With MS1, we obtain for Nb3CrC4 (space group Pm-3m) (-1% biaxial strain in the (001) plane) a computed energy gap of 0.00 eV.
Calculations on Si₅C₃ (space group #160) (uniaxial strain ∥ [0001]: -2%) with HSE06 yield a computed energy gap of 0.00 eV.